1. subsurface F interstitial at the Si-terminated (112) surface of tetragonal MoSi2, the most weakly bound atom of an adsorbed layer of 9.7 F atoms/nm² (8 per cell), with the others left on the surface, most stable site 2.15 to 4.3 Å deep: rev-vdW-DF2 (remark: a whole plane shifted sideways, so it may depend on the slab's size) wavenumber ν̃ of the lowest of three localised fluorine vibrations in a static lattice 340 cm-1, frequency ν of the second stiffest of the three localized F modes with the host held fixed 377 cm-1, vibrational wavenumber of F in the frozen host (highest of its three modes) 442 cm-1
2. transition state of fluorine in-diffusion at the Ni–Si-terminated NiSi(111) surface, axes b < a < c, the most weakly bound atom of an adsorbed layer of 5.2 F atoms/nm² (4 per cell), with the others left on the surface, between its most stable site up to 2.15 Å deep and that 2.15 to 4.3 Å deep: rev-vdW-DF2 F local-mode frequency, lower of two normal to the migration path, host frozen 232 cm-1, upper transverse-mode frequency of fluorine in the rigid-lattice approximation 550 cm-1
3. adsorbed F atom on the Mo(111) surface, 1.9 F atoms/nm², most stable site: rev-vdW-DF2 wavenumber ν̃ of the lowest of three localised fluorine vibrations in a static lattice 112 cm-1, frequency ν of the second stiffest of the three localized F modes with the host held fixed 198 cm-1, vibrational wavenumber of F in the frozen host (highest of its three modes) 388 cm-1